When In2Ni3Mg [P6/mmm] is calculated with r²SCAN, the phonon-limited resistivity at 300 K along the best direction in r2SCAN is 5.80 μΩ cm.